trigonal ZrSnSSe3 (P3m1) by PET-MAD-S 1.6+D3(BJ) (machine-learned potential) -> lowest Γ-point phonon frequency excluding acoustic modes (imaginary reported as negative) 24.37 cm^-1
tetragonal TiNbZn2 (P4/mmm), -2% uniaxial deformation along [100] by HSE12 -> lowest Γ-point phonon frequency excluding acoustic modes (imaginary reported as negative) 167.5 cm^-1
IrCuAl2 (Fm-3m) by HISS -> lowest Γ-point phonon frequency excluding acoustic modes (imaginary reported as negative) 121.6 cm^-1
rhombohedral CdZn3SeTe3 (R3m) by Stillinger-Weber (force field) -> lowest Γ-point phonon frequency excluding acoustic modes (imaginary reported as negative) 41.64 cm^-1